Simulation summary

Cu2 Ga1 Ir1 Sc4 [R-3m]
functional: r²SCAN
N_3d(E$_{F}$) of Sc in states/(eV·Sc atom): 0.67
N_5d(E$_{F}$) of Ir in states/(eV·Ir atom): 0.12
N_3d(E$_{F}$) of Cu in states/(eV·Cu atom): 0.12
N_4s(E$_{F}$) of Ga in states/(eV·Ga atom): 0.011
N_4p(E$_{F}$) of Ga in states/(eV·Ga atom): 0.30

Hf1 Pd6 Pt5 [Immm]
functional: r²SCAN
N_5d(E$_{F}$) of Hf in states/(eV·Hf atom): 0.21
N_4d(E$_{F}$) of Pd in states/(eV·Pd atom): 0.94
N_5d(E$_{F}$) of Pt in states/(eV·Pt atom): 1.27

Cu4 Sc3 Sn4 [Immm]
functional: r²SCAN
N_3d(E$_{F}$) of Sc in states/(eV·Sc atom): 0.42
N_3d(E$_{F}$) of Cu in states/(eV·Cu atom): 0.057
N_5s(E$_{F}$) of Sn in states/(eV·Sn atom): 0.010
N_5p(E$_{F}$) of Sn in states/(eV·Sn atom): 0.15

Nb1 Rh1 Ta2 [P4$_{2}$/mmc]
functional: r²SCAN
N_5d(E$_{F}$) of Ta in states/(eV·Ta atom): 0.39
N_4d(E$_{F}$) of Nb in states/(eV·Nb atom): 0.47
N_4d(E$_{F}$) of Rh in states/(eV·Rh atom): 0.32

Bi2 Pd1 Zr6 [P-62m]
functional: r²SCAN
N_4d(E$_{F}$) of Zr in states/(eV·Zr atom): 0.84
N_4d(E$_{F}$) of Pd in states/(eV·Pd atom): 0.17
N_6s(E$_{F}$) of Bi in states/(eV·Bi atom): 0.006
N_6p(E$_{F}$) of Bi in states/(eV·Bi atom): 0.058

Cd1 F11 Np2 [Ibam]
functional: r2SCAN+U
N_4d(E$_{F}$) of Cd in states/(eV·Cd atom): 0.012
N_6d(E$_{F}$) of Np in states/(eV·Np atom): 0.009
N_5f(E$_{F}$) of Np in states/(eV·Np atom): 2.05
N_2p(E$_{F}$) of F in states/(eV·F atom): 0.071

Al1 Pd6 Y12 [Im-3]
functional: r²SCAN
N_4d(E$_{F}$) of Y in states/(eV·Y atom): 0.94
N_4d(E$_{F}$) of Pd in states/(eV·Pd atom): 0.066
N_3p(E$_{F}$) of Al in states/(eV·Al atom): 0.22

ScHfZn6 [Amm2]
functional: r²SCAN
N_3d(E$_{F}$) of Sc in states/(eV·Sc atom): 0.87
N_5d(E$_{F}$) of Hf in states/(eV·Hf atom): 1.00
N_3d(E$_{F}$) of Zn in states/(eV·Zn atom): 0.012

MnRh5Pt2 [I4/mmm]
functional: r²SCAN
N_3d(E$_{F}$) of Mn in states/(eV·Mn atom): 0.58
N_4d(E$_{F}$) of Rh in states/(eV·Rh atom): 1.29
N_5d(E$_{F}$) of Pt in states/(eV·Pt atom): 1.01

SrLaPd2In4 [Amm2]
functional: r²SCAN
N_4d(E$_{F}$) of Sr in states/(eV·Sr atom): 0.36
N_5d(E$_{F}$) of La in states/(eV·La atom): 0.90
N_4f(E$_{F}$) of La in states/(eV·La atom): 0.079
N_4d(E$_{F}$) of Pd in states/(eV·Pd atom): 0.14
N_5s(E$_{F}$) of In in states/(eV·In atom): 0.076
N_5p(E$_{F}$) of In in states/(eV·In atom): 0.45

Al1 Nb5 Ta2 [I4/mmm]
functional: r²SCAN
N_5d(E$_{F}$) of Ta in states/(eV·Ta atom): 1.00
N_4d(E$_{F}$) of Nb in states/(eV·Nb atom): 1.17
N_3p(E$_{F}$) of Al in states/(eV·Al atom): 0.38

Mn5 Ru1 [Cmmm]
functional: r²SCAN
N_3d(E$_{F}$) of Mn in states/(eV·Mn atom): 0.40
N_4d(E$_{F}$) of Ru in states/(eV·Ru atom): 0.38